Calculated properties

gas-phase dissociative attachment (e + CHF2CF2CH2F → H + CHF2CF2CHF⁻, anion made up of weakly associated fragments), parent molecule: 1,1,2,2,3-pentafluoropropane by PBE0-D3(BJ)//ωB97X-D3(BJ) (remark: not checked against measurements) → minimum energy thermochemically required for the reaction at 0 K 1.72 eV
homolytic Fe–allyl bond cleavage in gas-phase Fe(allyl) by r2SCAN-D4//ωB97X-D3(BJ) (remark: not checked against measurements; a ground state's spin is unsure) → energy required to break the bond at T = 0 K 1.70 eV
loss of a C atom from CCHCHCCCHCC* to the Ir(211) surface, leaving CCHCHCCCHC* + C* by rev-vdW-DF2 (remark: this method missed its lab check) → forward activation barrier from the adsorbed reactant 1.37 eV
free pair of neutral neon and zinc atoms, lowest state found, referenced to the free atoms by scalar-relativistic LDA (remark: not checked against measurements) → pair interaction energy at an interatomic distance of 0.15 Å 10095.4 eV, pair interaction energy at an interatomic distance of 0.2 Å 5755.9 eV, pair interaction energy at an interatomic distance of 0.25 Å 3653.0 eV, pair interaction energy at an interatomic distance of 0.3 Å 2432.6 eV, pair interaction energy at an interatomic distance of 0.35 Å 1634.6 eV, pair interaction energy at an interatomic distance of 0.4 Å 1128.9 eV
Br in place of one N atom in the top plane of the TiN(100) surface, off-site relaxation of Br by rev-vdW-DF2 → Br z-coordinate relative to the top atoms of the clean slab (positive towards vacuum) 1.69 Å, off-centre displacement of the bromine atom 1.69 Å, shortest d(Br–Ti) 2.88 Å, shortest d(Br–N) 3.42 Å, Bader effective charge of Br -0.70 e, maximum host-atom displacement 0.13 Å
wurtzite AlN (P63mc), B on Al's site next to C on N's site, charge -1 by DFT-r2SCAN → q_Bader(Al) averaged over 2 atoms 3.2 Å from the defect center 2.39 e, q_Bader(N) averaged over 4 atoms 3.3 Å from the defect center -2.41 e, q_Bader(Al) averaged over 2 atoms 3.5 Å from the defect center 2.40 e
interstitial molecular O2 in amorphous gallium zinc oxide (Ga:Zn = 2:1), next to a cavity, relaxed structure at charge 0: triplet O2 bound to Zn through one O at 2.34 Å, second O not metal-bound, E_F at CBM, vs. O2(g) by DFT-r2SCAN (remark: a learned potential made the glass; not checked against measurements, and a related check on crystals missed; without dispersion; one site in one model; includes a lasting rearrangement of the glass) → formation energy at charge 0 0.74 eV
gas-phase electron-impact dissociative ionization e + CoI(CO) → Co(CO)⁺ + I + 2e by CCSD(T)//ωB97X-D3(BJ) (remark: not checked against measurements) → minimum energy thermochemically required for the reaction at 0 K 10.35 eV
an isolated pair of neutral Na and Os atoms, lowest electronic state found, head-on collision, by centre-of-mass energy by scalar-relativistic r2SCAN (remark: not checked against measurements) → minimum approach distance at an energy of 300 eV 0.751 Å, minimum approach distance at an energy of 1000 eV 0.532 Å, minimum approach distance at an energy of 3000 eV 0.3662 Å
Th segregant at the Ti-terminated Ir(111)/TiN(111) coincidence interface, one solute atom per 1.02 nm², with TiN strained 0.8% and 0.8% to fit a 16:13 surface-cell match at 13.9° rotation by DFT-r2SCAN (remark: this method missed its lab check; an idealized interface, with no sites tried inside the TiN; the conductor would break within itself first) → Rice-Wang strengthening energy per solute atom (positive = strengthening, negative = embrittling), solute remaining on the TiN surface 0.11 eV, change in work of separation per unit area, solute on the TiN fracture surface 0.02 J/m^2
amorphous InGaZnO4 cooled from the melt at 270 K/ps, Ga atom (bonded to 5 O; 3.77 Å from the defect) at an O vacancy holding two H (charge 0; as two H on metals; the missing O was bonded to 3 Zn; nearest metals Zn at 1.6 Å, Zn at 2.1 Å, Zn at 2.3 Å, Zn at 3.1 Å and In at 3.7 Å) by DFT-r2SCAN (remark: such values missed their lab check; a learned potential made the glass; the sign means little, as η is near 1) → ⁷¹Ga quadrupole coupling C_Q (eQV_zz/h) 16.8 MHz, EFG asymmetry parameter η 0.93
4H-carborundum, Ti interstitial, 4H polytype, charge +1, spin 3/2, about C3v symmetry, nucleus: Si with 4 C at 1.88 to 1.89 Å, 3.68 Å from the atom with the most spin, mean of 3 alike by r2SCAN on HSE06 geometries (remark: the isotropic part lacks core polarization) → ²⁹Si isotropic hyperfine coupling constant -4.45 MHz, anisotropic part b of the silicon-29 hyperfine interaction (where A∥ = a + 2b) -0.41 MHz